Computed values

Compound; Space group; System; Method; Remark; Result
monoclinic indium germanate; -; +3.6% shear, axes [100] and [010]; SCAN+rVV10; -; "elastic strain energy 1.701 meV per atom; shear stress 1.800 GPa"
15R-zinc sulphide; -; (0001) biaxial strain, ε = +1.6%; PET-OMAD-S (machine-learned potential); -; "elastic strain energy 4.566 meV per atom; mean biaxial stress (tension positive) 2.344 GPa"
Bi₄SnS₇; P-3m1, #164; +1.2% [11-20] uniaxial strain; vdW-DF2; -; "elastic strain energy 0.788 meV per atom; uniaxial stress (tension positive) 0.744 GPa"
α-lead(II) oxide; -; -1.5% [001] uniaxial strain; LDA; -; "elastic strain energy 0.264 meV per atom; uniaxial stress (tension positive) -0.309 GPa"
SnGe₇C₄; P3m1, #156; +1% uniaxial deformation along [11-20], cell otherwise fixed; PET-MAD-S 1.6 (machine-learned potential); -; "elastic strain energy 0.999 meV per atom; uniaxial stress (tension positive) 2.003 GPa"
InGaZnO₄ (IGZO); R3m, #160; (0001) biaxial strain, ε = -2%; PET-OMat-S (machine-learned potential); -; "elastic strain energy 8.021 meV per atom; mean biaxial stress (tension positive) -5.439 GPa"
CaMg2Sb2; P-3m1; +3% biaxial strain in the (0001) plane; PET-OMat-S (machine-learned potential); -; "elastic strain energy 13.84 meV per atom; mean biaxial stress (tension positive) 2.434 GPa"
Al₂Ca₂Se₅; P-3m1, #164; (0001) biaxial strain, ε = +1.5%; LDA; -; "elastic strain energy 3.290 meV per atom; mean biaxial stress (tension positive) 1.382 GPa"
Ag₂B₂SeTe₃; C2, #5; (001) biaxial strain, ε = +1.5%; GGA-PBEsol; -; "elastic strain energy 2.820 meV per atom; mean biaxial stress (tension positive) 1.304 GPa"
Ga₂In₂S₃Se; Cm, #8; +3% (100) biaxial strain, out-of-plane dimension fixed; r2SCAN+D3(BJ); -; "elastic strain energy 15.17 meV per atom; mean biaxial stress (tension positive) 3.075 GPa"
GeSi₃; P2/m, #10; (010) biaxial strain, ε = -1.5%; GGA-PBEsol; -; "elastic strain energy 5.667 meV per atom; mean biaxial stress (tension positive) -2.949 GPa"
Ag2HgGeS3Te; Cm; +1.5% biaxial strain in the (001) plane; GGA-PBEsol; -; "elastic strain energy 1.462 meV per atom; mean biaxial stress (tension positive) 0.635 GPa"
CuC₂N₃ (copper(I) dicyanamide); Cmcm, #63; (010) biaxial strain, ε = +2%; rVV10; doubtful: it relaxed to a cell whose proportions differ from the given one's by over 8%; "elastic strain energy 1.797 meV per atom; mean biaxial stress (tension positive) 1.239 GPa"
Ga₂O₃ (gallium(III) oxide); R3m, #160; (0001) biaxial strain, ε = -1%; optB88-vdW; -; "elastic strain energy 2.937 meV per atom; mean biaxial stress (tension positive) -4.369 GPa"
LiSb₃O₄Cl₂; Amm2, #38; +3% (100) biaxial strain, out-of-plane dimension fixed; MACE-MPA-0 (machine-learned potential); -; "elastic strain energy 9.621 meV per atom; mean biaxial stress (tension positive) 2.860 GPa"
Cu₂AgPS₄; Pmn2₁, #31; (001) biaxial strain, ε = +0.8%; PET-OMat-S (machine-learned potential); -; "elastic strain energy 0.931 meV per atom; mean biaxial stress (tension positive) 0.967 GPa"
rhombohedral Bi2Te3; R-3m; -3% uniaxial strain along [11-20]; rev-vdW-DF2; -; "elastic strain energy 4.814 meV per atom; uniaxial stress (tension positive) -1.445 GPa"
Ca4Bi2O; I4/mmm; +3% shear strain between [100] and [001]; GGA-PBEsol; -; "elastic strain energy 1.769 meV per atom; shear stress 0.733 GPa"
K₃P (potassium phosphide); P6₃/mmc, #194; +3.6% (0001) biaxial strain, out-of-plane dimension fixed; vdW-DF-cx; -; "elastic strain energy 10.80 meV per atom; mean biaxial stress (tension positive) 1.270 GPa"
In₄AuCuSc₆; I4/mmm, #139; (001) biaxial strain, ε = +1.5%; MACE-MPA-0 (machine-learned potential); -; "elastic strain energy 1.423 meV per atom; mean biaxial stress (tension positive) 0.688 GPa"
NiRu₂; P-3m1, #164; (0001) biaxial strain, ε = +1.6%; MS2; doubtful; elastic strain energy 12.57 meV per atom
Cu3Au-type InPt₃; -; +2.25% uniaxial deformation along [111], cell otherwise fixed; PET-OMAD-S (machine-learned potential); -; "elastic strain energy 7.292 meV per atom; uniaxial stress (tension positive) 6.318 GPa"
Pd₃Pt₂; I4/mmm, #139; (110) biaxial strain, ε = +1.5%; SevenNet-l3i5 (machine-learned potential); -; "elastic strain energy 3.000 meV per atom; mean biaxial stress (tension positive) 1.969 GPa"
GaInV₁₀; C2/m, #12; (100) biaxial strain, ε = +1%; PET-OMAD-S (machine-learned potential); -; "elastic strain energy 1.946 meV per atom; mean biaxial stress (tension positive) 2.320 GPa"
Zn₂MgS₃; I-4m2, #119; +2.25% shear, axes [001] and [110]; MS0; -; "elastic strain energy 1.121 meV per atom; shear stress 1.000 GPa"
PtRh₂Ru; I-4m2, #119; +0.5% [001] uniaxial strain; PET-OMat-S (machine-learned potential); -; "elastic strain energy 0.317 meV per atom; uniaxial stress (tension positive) 1.377 GPa"
In₄Sb₃P; Cm, #8; +2% [001] uniaxial strain; SevenNet-l3i5 (machine-learned potential); -; "elastic strain energy 1.853 meV per atom; uniaxial stress (tension positive) 0.894 GPa"
Ga3BP4; P-4m2; +0.75% biaxial strain in the (001) plane; GFN1-xTB (tight binding); -; "elastic strain energy 0.907 meV per atom; mean biaxial stress (tension positive) 0.964 GPa"
ZrAl3-type InPd₃; I4/mmm, #139; (100) biaxial strain, ε = -2%; r²SCAN; -; "elastic strain energy 8.594 meV per atom; mean biaxial stress (tension positive) -4.434 GPa"
Pb₂Ge₂STe₃; R3m, #160; +3.6% (0001) biaxial strain, out-of-plane dimension fixed; r²SCAN; -; "elastic strain energy 21.60 meV per atom; mean biaxial stress (tension positive) 2.994 GPa"
Al2BP2As; I-4m2; -1% uniaxial strain along [100]; PET-OMat-S (machine-learned potential); -; "elastic strain energy 0.801 meV per atom; uniaxial stress (tension positive) -1.433 GPa"
ZnAuNiY; R3m, #160; (0001) biaxial strain, ε = +0.75%; SevenNet-l3i5 (machine-learned potential); -; "elastic strain energy 0.876 meV per atom; mean biaxial stress (tension positive) 0.999 GPa"